DFT results

When a Zn atom (with a share of the trapped electrons; neighbours O at 1.93, 1.94 and 2.03 Å; nearest metal In at 2.64 Å; 1.99 Å from the defect) at an O vacancy holding one H (charge -1; as H on metal; the missing O was bonded to 1 In, 1 Ga and 1 Zn; nearest metals In at 2.0 Å, Zn at 2.0 Å, Ga at 2.0 Å, Ga at 3.0 Å and Zn at 3.7 Å) in a-InGaZnO4 (low density, 4.75 g/cc) is calculated with r2SCAN ΔSCF (remark: not checked against measurements; a learned potential made the glass; it may ionize in a larger cell; metals trap two of the electrons, and in HSE06 such forms are almost never as stable as charge +1; without the cell's charged background, about 0.2 eV higher per unit of positive charge), the Zn 2p core-level binding energy shift relative to the Zn average in the defect-free film is -0.87 eV.